{"compound": "ZrTaN", "space_group": "P4/nmm", "method": "DFT (PBEsol)", "electron-phonon-coupling-weighted log-average phonon energy [meV]": 21.6, "intrinsic London penetration depth [nm]": 45, "superconducting coherence length in the clean limit [nm]": 538, "superconducting gap anisotropy on the Fermi surface [%]": 181, "λ_ep⟨(ħω)²⟩ [meV²]": 505}